First-principles data

compound; space group; functional; result
La5ScAs2S; Cm, no. 8; DFT-r2SCAN; "crystallographic density Dx 5.829 g/cm3; ⟨dNN⟩ 2.926 angstrom; a-axis length 13.93 angstrom; unit cell dimension b 4.101 angstrom; c lattice constant 9.193 angstrom; β (conventional cell) 91.63 deg"
Hf2BC3; Imm2; DFT-r2SCAN; "crystallographic density Dx 11.80 g/cm3; ⟨dNN⟩ 1.883 angstrom; a-axis length 2.796 angstrom; unit cell dimension b 6.728 angstrom; c lattice constant 6.040 angstrom; average distance d_avg from B to the 3 nearest atoms 1.596 angstrom"
NbWSe4; Pmma, no. 51; r2SCAN+D3(BJ); "crystallographic density Dx 7.725 g/cm3; ⟨dNN⟩ 2.542 angstrom; a-axis length 12.90 angstrom; unit cell dimension b 3.375 angstrom; c lattice constant 5.851 angstrom; average distance d_avg from W to the 6 nearest atoms 2.543 angstrom"
Pb6Te3SeS2; Pmmm, no. 47; DFT-HSE06; "crystallographic density Dx 7.869 g/cm3; ⟨dNN⟩ 3.084 angstrom; a-axis length 4.420 angstrom; unit cell dimension b 6.337 angstrom; c lattice constant 13.33 angstrom; average distance d_avg from Se to the 6 nearest atoms 3.077 angstrom"